{"compound": "gas-phase reaction MoO2Br2 + Si(OOH)(OSiH3)3 → MoO(OOSi(OSiH3)3)(OH)Br2", "system": "second reactant: a molecular model of a hydroperoxide; surface modeled: silica", "method": "ωB97X-D3(BJ)", "remark": "the new group bends back onto the metal, which a surface may not allow", "reaction zero-point energy change ΔE_ZPE [kJ/mol]": 6.3}